| compound | symmetry | case | theory | electron affinity [eV] |
|---|---|---|---|---|
| In3N2P | Imm2 | (100) facet, t_film = 5.6 Å | GGA-PBEsol | 4.48 |
| BRbS2 | R-3c | (10-11) facet, t_film = 11.2 Å | GGA-PBEsol | 2.66 |
| CdSnZn2Te4 | I-4 | (100) surface, 16.3 Å film | r²SCAN+rVV10 | 4.32 |
| Mg2P2Sr | P-3m1 | (11-20) facet, t_film = 6.4 Å | HSE12s | 2.99 |